Computed values

r²SCANh predicts that TlAgZn2Se4 (space group I-42m, tetragonal) has a theoretical VBM–CBM gap of 0.92 eV. r²SCAN predicts that cubic perovskite LaAlO3 has a shear modulus of 144 GPa and a Young's modulus E of 352 GPa. r²SCAN gives TiMoCrAl2C2 (space group R3m, rhombohedral) a largest atomic magnetic moment of 1.64 Bohr magnetons, a net magnetization of 0.00 T, an absolute DOS spin polarization at E_F of 0.00 % and an energy advantage of parallel spin alignment over the best alternative arrangement of -37 meV per magnetic atom. r²SCAN gives RbLa2Te3 (space group P-3m1, trigonal) a cell volume per atom of 38.7 Å^3/atom. r²SCAN predicts that MgCdTeS (space group I4/mmm) has a ΔH_f of -0.84 eV per atom. the study of doping limits (r²SCAN+rVV10, against HSE06's band edges) predicts that SrY2Te4 (space group P2/m, monoclinic) has an n-type Fermi-level limit below E_C of -0.45 eV, a p-type Fermi-level pinning energy above the valence-band maximum of 0.40 eV and a max(n-type doping limit below CBM, p-type doping limit above VBM) of 0.40 eV. r²SCAN predicts that Nb9Ir26Zn9 (space group C2/m) has a bulk elastic modulus of 263 GPa. r²SCAN gives KNdTe2 (space group R-3m) a ΔH_f of -1.69 eV per atom. r²SCAN predicts that the (10-10) surface of Ta4CN3 (space group P63/mmc, hexagonal) has a WF of 4.51 eV. r²SCAN gives ScPt4Zn3 (space group P4/mmm, tetragonal) a shear modulus of 65 GPa and a Young's modulus E of 175 GPa. the study of a defect (r²SCAN, against HSE06's band edges) gives phosphorus substituting for silicon in Ge6Si65Sb4 (space group R3, rhombohedral) a ΔE_f of the defect at midgap under optimal growth conditions for its formation of -0.55 eV. r²SCAN predicts that Cs2Mg2PtTiSb2O12 (space group P-1, triclinic) has a shear modulus of 34 GPa and a Young's modulus E of 89 GPa. r²SCAN gives Ca2BiBr (space group I41/amd, tetragonal) a theoretical VBM–CBM gap of 1.41 eV. r²SCAN+rVV10 gives RbLa3In2Te3 (space group P3m1) a cell volume per atom of 35.3 Å^3/atom. r²SCAN gives Os4GeSi7 (space group Cc, monoclinic) a cell volume per atom of 14.3 Å^3/atom. r²SCAN gives the (100) surface of Li6Cu4MgZn4Si5S20 (space group I-4) a surface formation energy of 0.60 J m-2.